PBEsol run on Os/Zn(0001) (single adatom) (remark: the same calculation in r2SCAN+rVV10 missed its lab check on metal adatoms; the adatom is partly embedded, or the surface buckles under it) finished: Eb of the adatom relative to the free atom (negative = bound) = -5.498 eV